Computed values

With r2SCAN+rVV10, we obtain for HfCl4 adsorbed on a full inhibitor layer of pyridine (bound by pyridine → C5H4N* + ½ H2; 4.5 per nm²), less one molecule per cell, on bare (100) face of TiN (in-plane cell area 1.78 nm²) a shortest distance from the molecule's Cl to the surface's Ti of 2.53 Å, a shortest distance from the molecule's Hf to an inhibitor's C of 2.28 Å, a height of the precursor's Hf above the undisturbed layer's top heavy atom of -0.4 Å and a net Bader charge of the adsorbed molecule of -0.40 e.
Calculations on the band of the bend of SiH bonded to Ge and two Si (2 modes per cell) at the reacting site after the step SiH3CH3(g) → SiH2CH3* + H* (at the two atoms of one dimer (bare Si and bare Ge)) on silicon (001) (clean, 2x1 reconstruction) (2.4 nm² per periodic cell) with r2SCAN+rVV10 (remark: the product may have lower forms) yield a harmonic wavenumber of the band's lowest mode of 606 cm-1 and a harmonic wavenumber of the band's highest mode of 623 cm-1.
Calculations on Sr at the Hf position in monoclinic hafnium oxide in P21/c (total magnetic moment 1 μB for q = +1 and 0 μB for q = 0, metastable configuration at q = 0) with DFT (r2SCAN) (remark: from an extrapolated curve; such values missed their lab check) yield a relaxation energy (charge +1, from the geometry of charge 0) of 0.69 eV and a Huang Rhys factor (charge +1, from the geometry of charge 0) of 19.
With DD-PBE0, we obtain for interstitial H in amorphous In-Ga-Zn oxide (In:Ga:Zn = 1:3:6) (154-atom sample no. 6, Fermi level at the conduction band minimum, against ½H2) (remark: a learned potential made the glass; the activation energy is too high, to judge by measurements) a lowest formation energy plus long-range migration barrier (charge +1) of 0.89 eV.
With DFT (r2SCAN), we obtain for H bound to the Si vacancy in hexagonal palladium silicide in P-62m (energetically most favorable Si site, H adjacent to 3 Pd) a shortest H-Pd distance of 1.77 Å and a distance of H from the nearest ideal Si site (a vacated one) of 1.18 Å.
Calculations on the reaction Si-N + H2O → Si-OH + H-N of one molecule with one Si-N bond in a-SiOCN (11 at.% H, Si40O40N18C10H14 supercell) (single site picked for low TS energy, d(Si–N) = 1.73 Å, attacked Si coordination 2 O + 1 N + 1 C, leaving N coordination 3 Si, ∠Si–N–Si = 107° and 135° from that bond) with r2SCAN+rVV10 (remark: the glass is a bond-switching model; the attacked bond doesn't fully break) yield a zero-point correction to the reaction energy (from the free gas and the empty glass) of 0.15 eV.
With LAK + defect scattering theory, we obtain for Ta at the Al position in tetragonal copper dialuminide in I4/mcm (remark: not checked against measurements) a residual resistivity in the dilute limit (averaged over directions) of 13.9 μΩ cm per at.%.
Calculations on an adlayer of Me-amd on Al/Ni-terminated NiAl(110) (0.94 nm² cell, Me-amd: N,N'-dimethylacetamidinate) with RPBE//rev-vdW-DF2 (remark: not checked against measurements) yield a mean formation energy per adsorbate (1.1 per nm², against CH4(g), NH3(g) and H2(g)) of 5.06 eV, a mean formation energy per adsorbate (2.1 per nm², against CH4(g), NH3(g) and H2(g)) of 5.21 eV, a mean formation energy per adsorbate (3.2 per nm², against CH4(g), NH3(g) and H2(g)) of 5.69 eV and a mean formation energy per adsorbate (4.3 per nm², against CH4(g), NH3(g) and H2(g)) of 6.56 eV.
Calculations on SiH2N(C(CH3)(NCH(CH3)2))(CH(CH3)2)* → SiHN(C(CH3)(NCH(CH3)2))(CH(CH3)2)* + H* on the Co/Si-terminated CoSi2(110) surface with rev-vdW-DF2 yield a Si-H distance in the transition state (breaking bond) of 2.19 Å, a magnitude of the transition state's imaginary frequency (rigid slab) of 454 cm-1, a net Bader charge on the adsorbate in the transition state of -0.28 e and a zero-point correction to the forward barrier of -0.12 eV.
Calculations on F trapped at a vacancy of N in HfN in Fm-3m (F next to 6 Hf) with RPBE on rescaled r2SCAN geometries (remark: not checked against measurements) yield a binding energy of interstitial F to the vacancy (positive if they attract, without zero-point energy) of 2.22 eV and a binding energy of interstitial F to the vacancy (positive if they attract, with zero-point energy from r2SCAN) of 2.29 eV.
With DFT (r2SCAN), we obtain for interstitial H in amorphous InGaZnO4 (charge +1, as a hydroxyl whose O is bonded to Zn at 2.00 Å, Zn at 2.07 Å, In at 2.16 Å, with the next O 1.64 Å from H) (remark: a learned potential made the glass; this method's wavenumbers just missed their lab check) a harmonic O-H stretch wavenumber of 3092 cm-1, a O-H bond length of 0.994 Å and a Bader charge of H of 0.60 e.
Calculations on amorphous indium gallium zinc oxide (In:Ga:Zn = 3:1:1 in atomic ratio) with interstitial oxygen (at a site where it rests at charge 0 as a peroxide ion, with O bonded to Zn at 2.00 Å, In at 2.19 Å, In at 2.21 Å, and O bonded to In at 2.33 Å, In at 2.42 Å, Zn at 2.50 Å, In at 2.55 Å, Fermi level at the conduction band minimum, against ½O2) with DFT (r2SCAN) (remark: a learned potential made the glass; not checked against measurements, and a related check on crystals missed; a single hole may be bound too weakly; one site in one model) yield a formation energy (charge -1) of 0.31 eV.
With r2SCAN + transition-state theory with a kT/h prefactor, we obtain for near-interfacial V_O in an amorphous HfO2/SiO2 bilayer, both layers amorphous (5.4 Å into the amorphous SiO2 from interface 1, total charge 0, reaction: Si-Si + H2 → Si-H + H-Si) (remark: one path at one site in one model; not checked against measurements) a log10 of the zero-point-corrected forward rate per second (at 125 °C) of -29.9 and a log10 of the zero-point-corrected forward rate per second (at 400 °C) of -12.2.
With DFT (r2SCAN), we obtain for a free-standing 1.83 nm thick (001) film of TiAl in P4/mmm (indices of the four-atom cell, 9 atomic layers, both faces Al-terminated) (remark: this method missed its lab check on elements' work functions) a work function of 4.05 eV.
Calculations on Sb at the N position in gallium nitride (total spin moment of 2 μB in the +2 charge state and 1 μB in the +1 charge state) with hybrid DFT (HSE06) (remark: the spin is unsure; such barriers missed their lab check, and real ones can be far lower) yield a Marcus capture barrier (electron capture at charge +2) of 2.41 eV and a Marcus capture barrier (hole capture at charge +1) of 0.00 eV.
Calculations on the dissociation of Al(CH3CH(CH2)CH3)Cl2* into Al(CH3CH(CH2)CH3)Cl* and Cl* on Al-terminated Al3Ta(110) with optB88-vdW//rev-vdW-DF2 (remark: the same calculation in rev-vdW-DF2 missed its lab check) yield an activation barrier from the adsorbed reactant of 0.51 eV and an energy of the transition state relative to the gas-phase reactant of -1.67 eV.
Calculations on Al on Sn's site next to a vacancy of O in rutile SnO2 in P42/mnm (in its lowest form at each charge) with DD-r2SCAN (remark: its two charges lie on unlike sites or axes; not checked against measurements) yield a transition level above valence band (+2/+1) of 0.68 eV, a pressure coefficient of the transition level's height above the valence band (+2/+1) of -10 meV/GPa and a pressure coefficient of the transition level's depth below the conduction band (+2/+1) of 63 meV/GPa.
With DFT (PBEsol), we obtain for wurtzite GaN with Sr on 8.33% of the cation sites and Ge on 8.33% of the cation sites (stress-free, one quasi-random Ga40Sr4Ge4N48 cell) (remark: not checked against measurements) an electromechanical coupling kt² of 2.2 %.
Calculations on the gas-phase dissociation AlMe2(StBu) → AlMe(StBu) + CH3 with PBE0-D3(BJ)//ωB97X-D3(BJ) (remark: not checked against measurements) yield a bond dissociation energy at 0 K of 3.31 eV.
Calculations on Ir self-diffusion along the Σ7 (321)[-111] symmetric tilt grain boundary in fcc Ir with DFT (PBEsol) (remark: the same calculation in r2SCAN missed its lab check) yield a formation energy of the Ir vacancy of 1.55 eV and a formation energy of the Ir self-interstitial of 2.52 eV.
With PBEsol ΔSCF on r2SCAN+rVV10 geometries, we obtain for a Hf atom (in F2Hf; bonded to 2 F, and to 3 O of the surface) of reacted HfF4 (split into F2Hf (on O) and 2 × F (on Si)) on dried amorphous SiO2, with strained, exposed Si and 1.4 free OH per nm² (coverage 0.69 per nm²) (remark: its lab check passed, but had no case like this; one small patch, and a learned potential made the glass; the surface is metastable, as it has a lower form; its calibration, in a metal, may not carry over; other products may be lower; less sure for a transition metal in a compound) a core-level Hf 4f7/2 binding energy (from the vacuum level of the adsorbate-free surface, calibrated to one measured line) of 22.77 eV.
With one-shot HSE06 on r2SCAN+rVV10 orbitals and geometries, we obtain for an unsupported 5-cation-layer (111) slab cleaved from ferroelectric o-ZrO2 (Pca21) (polar axis along c, 4 O replaced by NH on each surface per 46 Å² cell) (remark: not checked against measurements; sensitive to the arrangement of H) a change in ionisation energy from the bare film (from the bulk band edge, mean of both faces) of -1.96 eV.
With PW6B95-D3(BJ)//ωB97X-D3(BJ), we obtain for the gas-phase reaction Mo(MeCp)(CO)(NO) + HOSiH2OSiH2OH → MoH(OSiH2OSiH2OH)(MeCp)(CO)(NO) (second reactant: a molecular model of a pair of neighbouring silanols; surface modeled: silica) (remark: not checked against measurements) a reaction enthalpy at 298 K of -127.2 kJ/mol.
With transition-state theory on r2SCAN+rVV10, we obtain for the reaction O-H* + AlBr3 → O-AlBr2* + HBr (first ligand exchange) on hydroxylated α-Al2O3 substrate, (0001) face, bridging OH site density 15.3 nm⁻² (in-plane supercell area 1.37 nm²) (remark: this method missed its lab check on barriers; the products lie above the transition state) a log10 of the rate constant of crossing the barrier in s⁻¹ (from the adsorbed state, 100 °C) of -0.9, a log10 of the rate constant of crossing the barrier in s⁻¹ (from the adsorbed state, 200 °C) of 2.1, a log10 of the rate constant of crossing the barrier in s⁻¹ (from the adsorbed state, 300 °C) of 4.0 and a log10 of the rate constant of crossing the barrier in s⁻¹ (from the adsorbed state, 400 °C) of 5.4.
With RPBE//rev-vdW-DF2, we obtain for the surface reaction MoF2* + H* ⟶ MoF* + HF* on the Mo(321) slab (remark: this method puts whole depositions too far uphill) a reaction energy (each species adsorbed separately) of 1.22 eV.
With hybrid DFT (HSE06), we obtain for O at the C position complexed with O at the C position in 4H-silicon carbide (ground-state structure at each charge state q) (remark: not checked against measurements) a change in formation energy at a hydrostatic volume change of -1.5% (charge +2, Fermi level at the valence band top) of 26 meV, a change in formation energy at a hydrostatic volume change of +1.5% (charge +2, Fermi level at the valence band top) of -28 meV, a change in formation energy at -2% biaxial strain in the (001) plane (charge +2, Fermi level at the valence band top) of 275 meV, a change in formation energy at +2% biaxial strain in the (001) plane (charge +2, Fermi level at the valence band top) of -20 meV, a change in formation energy at -1% strain under uniaxial stress along [100] in the most favourable orientation (charge +2, Fermi level at the valence band top) of 26 meV and a change in formation energy at +1% strain under uniaxial stress along [100] in the most favourable orientation (charge +2, Fermi level at the valence band top) of -137 meV.
With transition-state theory on rev-vdW-DF2//r2SCAN+rVV10, we obtain for the reaction [C2H5O]* + Hf(NEtMe)4 → NEtMe* + [C2H5O]Hf(NEtMe)3 (Hf(NEtMe)4 = tetrakis(ethylmethylamido)hafnium) at a full inhibitor layer of ethanol (bound by EtOH → C2H5O* + ½ H2; 4.7 per nm²) on bare (111) face of copper (A = 1.48 nm², P = 10 Pa) (remark: not checked against measurements; a surface atom is drawn up, over an unknown barrier; from a constrained structure, not a true saddle; with estimated vibrations) a log10 of the reverse rate constant in s⁻¹ (250 °C) of 10.9.
Calculations on wurtzite Al0.75Sc0.25N with Ga on 8.33% of the cation sites ((0001) film at +3% biaxial strain, one quasi-random Al32Sc12Ga4N48 cell) with DFT-LDA (remark: the same calculation in r2SCAN+rVV10 missed its lab check) yield an electromechanical coupling kt² of 34.9 %.
With rev-vdW-DF2, we obtain for SiFI3* → SiI3* + F* on Ni/Si-terminated NiSi(111) (remark: this method missed its lab check; the path may rise further; only an estimate, as no saddle converged; further bonds break past the saddle) an activation barrier from the adsorbed reactant of 0.29 eV and an energy of the transition state relative to the gas-phase reactant of -0.43 eV.
Calculations on the Σ9 (221)[1-10] symmetric tilt grain boundary in CsCl-type IrAl with DFT (PBEsol) (remark: not checked against measurements) yield a grain boundary energy of 1.464 J/m².
Calculations on orthorhombic Li2La2Ge3 in Cmcm (DFT-r2SCAN optimised structure, a0 < c0 < b0) with HSE06 + Boltzmann transport with a constant mean free path (remark: not checked against measurements) yield a transverse orbital magnetoresistance Δρ/ρ (averaged over three axes, with field times mean free path at 100 T nm) of 11 %, a transverse orbital magnetoresistance Δρ/ρ (averaged over three axes, with field times mean free path at 1000 T nm) of 270 %, a longitudinal orbital magnetoresistance Δρ/ρ (averaged over three axes, with field times mean free path at 100 T nm) of 4.8 % and a longitudinal orbital magnetoresistance Δρ/ρ (averaged over three axes, with field times mean free path at 1000 T nm) of 45 %.
Calculations on the gas-phase dissociation BuPO3H2 → CH3CHCH2CH2P(O)(OH)2 + H (parent molecule: butylphosphonic acid) with PBE0-D3(BJ)//ωB97X-D3(BJ) (remark: not checked against measurements) yield a bond dissociation energy at 0 K of 4.00 eV.